Simulation summary

[transition-state theory on r2SCAN+rVV10] amorphous Al₂O₃ surface with an OH density of 7.2 nm⁻², reaction MoCl5 → MoCl4* + Cl* at a full inhibitor layer of octylphosphonic acid (bound by OctPO3H2 → OctPO3H2*; 4.5 per nm²), less one molecule per cell,, 1.11 nm² periodic slab, gas held at 10 Pa (remark: not checked against measurements; a product has no bond to the surface, and might desorb; a surface atom is drawn up, over an unknown barrier; an unconfirmed saddle; one patch of a glass that a learned potential made; the reference layer relaxed to a lower form; the slab has a lower form; with estimated vibrations): log10 of the net rate per site in s⁻¹, ignoring competing reactions (250 °C) = -10.2, log10 of the net rate per site in s⁻¹, ignoring competing reactions (400 °C) = -8.5, log10 of the net rate per site in s⁻¹, ignoring competing reactions (550 °C) = -7.5
[rev-vdW-DF2//r2SCAN+rVV10] Ge(100)-(2×1):H with one H per dimer atom, reaction Ru(EtCp)2 → Ru(EtCp)* + EtCp* (with further changes of bonds; Ru(EtCp)2 = bis(ethylcyclopentadienyl)ruthenium), 1.28 nm² supercell (remark: r2SCAN+rVV10 missed its lab check on barriers; a lower path may exist; other bonds change too): activation barrier (from the adsorbed state) = 3.00 eV, transition-state energy (relative to the separated reactants) = 2.38 eV
[transition-state theory on ωB97M-V//r2SCAN+rVV10] amorphous SiO₂ surface with an OH density of 4.1 nm⁻², HfCl4 adsorbed on a full inhibitor layer of phenol (bound by phenol + OH* → C6H5O* + H2O; 4.1 per nm²), 1.45 nm² supercell (remark: not checked against measurements; one patch of a glass that a learned potential made; the slab has a lower form; with estimated vibrations): Arrhenius activation energy of molecular desorption (250 °C) = 0.53 eV, log10 of the rate constant of molecular desorption in s⁻¹ (150 °C) = 10.2, log10 of the rate constant of molecular desorption in s⁻¹ (250 °C) = 11.4, log10 of the rate constant of molecular desorption in s⁻¹ (350 °C) = 12.2
[optB88-vdW//r2SCAN+rVV10] clean (110) facet of W, reaction [C8H17S]* + MoCl5 → Cl* + [C8H17S]MoCl4* at a full inhibitor layer of 1-octanethiol (bound by OctSH → C8H17S* + ½ H2; 6.1 per nm²), less one molecule per cell,, 1.48 nm² supercell (remark: not checked against measurements; the top may be a constrained point on the way into the layer): transition-state energy (relative to the separated reactants) = -0.42 eV
[transition-state theory on rev-vdW-DF2//r2SCAN+rVV10] bare cubic TaN(100), distorted, reaction Hf(NMe2)4 → Hf(NMe2)3* + NMe2* (Hf(NMe2)4 = tetrakis(dimethylamido)hafnium) at a full inhibitor layer of (dimethylamino)trimethylsilane (bound by SiMe3(NMe2) → SiC5H14N* + ½ H2; 1.9 per nm²), 1.54 nm² periodic slab, gas held at 10 Pa (remark: not checked against measurements; from a constrained structure, not a true saddle; its electronic state is in doubt; the ideal slab's distortion is peculiar to this cell; the top is only an upper limit; the top may be a constrained point on the way into the layer; the top of the way in, as none of the reaction's own was located; with estimated vibrations): log10 of the rate constant of the reaction from the adsorbed state in s⁻¹ (250 °C) = -2.3
[transition-state theory on r2SCAN+rVV10] hydroxylated monoclinic HfO2(-111), with 2.3 terminal OH and 2.3 bridging OH per nm², tetrakis(dimethylamido)hafnium adsorbed on a full inhibitor layer of aniline (bound by aniline + OH* → C6H6N* + H2O; 4.6 per nm²), 1.31 nm² cell (remark: not checked against measurements; with estimated vibrations): log10 of the rate constant of molecular desorption in s⁻¹ (150 °C) = 12.8
[transition-state theory on rev-vdW-DF2//r2SCAN+rVV10] clean (111) facet of Cu, reaction [C6H6N]* + Ru(EtCp)(NC4H4) → EtCp* + [C6H6N]Ru(NC4H4) (Ru(EtCp)(NC4H4) = (ethylcyclopentadienyl)(pyrrolyl)ruthenium) at a full inhibitor layer of aniline (bound by aniline → C6H6N* + ½ H2; 5.4 per nm²), 1.48 nm² periodic slab, gas held at 10 Pa (remark: not checked against measurements; a higher saddle may lie on the way; a surface atom is drawn up, over an unknown barrier; no saddle was found; the products lie above the transition state; with estimated vibrations): log10 of the reaction probability per collision (250 °C) = -40.2
[transition-state theory on rev-vdW-DF2//r2SCAN+rVV10] wurtzite CoO(0001) with 5.7 bridging OH per nm² (a model of cobalt's native oxide), reaction Mo(PhEt)2 → Mo(PhEt)* + PhEt (Mo(PhEt)2 = bis(ethylbenzene)molybdenum), 1.40 nm² cell, gas at 10 Pa (remark: this method missed its lab check on sticking probabilities; a lower path may exist; this method nearly closes the oxide's gap): Arrhenius activation energy of the reaction from the adsorbed state (250 °C) = 0.78 eV, log10 of the rate constant of the reaction from the adsorbed state in s⁻¹ (250 °C) = 5.7, log10 of the reverse rate constant in s⁻¹ (250 °C) = -2.2, log10 of the reaction probability per collision (250 °C) = -5.1
[transition-state theory on optB88-vdW//r2SCAN+rVV10] Mo native oxide, modeled as a-MoO₃ with 4.1 OH/nm², reaction Ru(tmm)(CO)3 → Ru(tmm)(CO)2* + CO (Ru(tmm)(CO)3 = tricarbonyl(trimethylenemethane)ruthenium) at a full inhibitor layer of bis(dimethylamino)dimethylsilane (bound by SiMe2(NMe2)2 + H* → SiC4H12N* + C2H7N; 2.0 per nm²), 1.46 nm² periodic slab, gas held at 10 Pa (remark: not checked against measurements; a structure isn't fully relaxed; from a constrained structure, not a true saddle; one patch of a glass that a learned potential made; with estimated vibrations): log10 of the rate constant of the reaction from the adsorbed state in s⁻¹ (250 °C) = -3.7
[r2SCAN+rVV10] OH-terminated wurtzite ZnO(0001) with a bridging hydroxyl density of 5.6 nm⁻², reaction Ru(dmbd)(CO)3 → Ru(dmbd)(CO)2* + CO (Ru(dmbd)(CO)3 = tricarbonyl(2,3-dimethylbutadiene)ruthenium), 1.08 nm² supercell (remark: this method missed its lab check on barriers; a lower, reacted state exists; the polar slab has an unscreened field): activation barrier (from the adsorbed state) = 1.33 eV
[r2SCAN+rVV10] pristine (100) surface of TiN, reaction Mo(cht)(CO)3 → C10H7MoO3* + H* (by C-H scission, on the surface's metal atoms; Mo(cht)(CO)3 = tricarbonyl(cycloheptatriene)molybdenum) at a full inhibitor layer of acetylacetone (enol) (bound by Hacac → C5H7O2* + ½ H2; 3.4 per nm²), less one molecule per cell,, 1.78 nm² supercell (remark: not checked against measurements; a product has no bond to the surface, and might desorb): reaction energy (from the separated reactants to the adsorbed products) = 0.40 eV
[r2SCAN+rVV10] clean (001) surface of C54-type TiSi₂, reaction C6H6N* + H2O → aniline + OH* at a full inhibitor layer of aniline (bound by aniline → C6H6N* + H*; 4.5 per nm²), 1.57 nm² supercell (remark: the saddle may be that of another motion; the slab has a lower form): H-N distance at the transition state (a bond that the reaction forms) = 1.85 Å, O-H distance at the transition state (a bond that the reaction breaks) = 0.98 Å, N-Ti distance at the transition state (a bond that the reaction breaks) = 2.01 Å, lower bound on the transition state's imaginary frequency = 77 cm-1, zero-point correction to the transition-state energy (relative to the separated reactants) = 0.07 eV
[transition-state theory on optB88-vdW//r2SCAN+rVV10] amorphous WO3 with 4.1 OH per nm² (a model of tungsten's native oxide), carrying the product of Mo(C6H6)2 → Mo(C6H6)* + C6H6, H2 adsorbed, 1.46 nm² supercell (remark: not checked against measurements; one patch of a glass that a learned potential made; the precursor's own reaction is doubtful): log10 of the rate constant of molecular desorption in s⁻¹ (150 °C) = 12.7, log10 of the rate constant of molecular desorption in s⁻¹ (250 °C) = 12.8, log10 of the rate constant of molecular desorption in s⁻¹ (350 °C) = 12.9, log10 of the rate constant of molecular desorption in s⁻¹ (450 °C) = 12.9
[optB88-vdW//r2SCAN+rVV10] bare β-Mo2N(001), reaction SiMe3(NMe2) → C5H14NSi* + H* (by C-H scission, on the surface's metal atoms; SiMe3(NMe2) = (dimethylamino)trimethylsilane), 1.44 nm² cell (remark: r2SCAN+rVV10 missed its lab check on barriers; its electronic state is in doubt; r2SCAN+rVV10's magnetism here may be an artefact; the slab has a lower form): activation barrier (from the adsorbed state) = 0.61 eV, transition-state energy (relative to the separated reactants) = -0.82 eV
[r2SCAN+rVV10] amorphous Si3N4 with 4.3 NH2 and 4.3 NH per nm², carrying the product of N-H* + CoCp2 → N-Co(C5H5)* + CpH, reaction Co(C5H5)* + H2 → CoH(C5H5)* + H* (with that H on an atom that held the fragment), 1.16 nm² supercell (remark: not checked against measurements; a bond of the adsorbed molecule is much longer than in the gas; includes a rearrangement of the surface; its edge-sharing tetrahedra may be unusually reactive; one patch of a glass that a learned potential made; the precursor's own reaction is doubtful; the reference surface relaxed to a lower form; the slab has a lower form): activation barrier (from the adsorbed state) = 0.76 eV
[rev-vdW-DF2//r2SCAN+rVV10] clean (110) facet of Mo, Mo(CO)6 adsorbed on a full inhibitor layer of octylphosphonic acid (bound by OctPO3H2 → PC8H18O3* + ½ H2; 5.9 per nm²), 1.54 nm² supercell (remark: not checked against measurements): molecular adsorption energy (negative if bound) = -0.31 eV